DFT results

RPA+ on r2SCAN's orbitals predicts that diffusion of interstitial calcium in monoclinic HfO$_{2}$ (q = +2) (remark: this method missed its lab check) has an E$_{m}$ in the (-1 0 2) plane of 2.42 eV.
HSE06 hybrid DFT gives the (100) schafarzikite-type MnSb$_{2}$O$_{4}$ surface (top layer SbO$_{2}$, then Sb, from the bulk band edges) an E$_{vac}$ − E$_{VBM}$ of 6.47 eV.
r2SCAN meta-GGA gives the (10-10) SrAs$_{2}$O$_{6}$ surface (P6$_{3}$/mcm) (top layer 2 O, then As) a γ$_{surf}$ of 0.90 J m⁻².
r2SCAN meta-GGA predicts that a dilute P solute in Fe6Ge5 (C2/m) (remark: it replaces Ge) has an enthalpy of dissolution per solute atom at saturation of 0.31 eV and a relaxation volume ΔV$_{rel}$ of -2.6 Å³ per solute atom.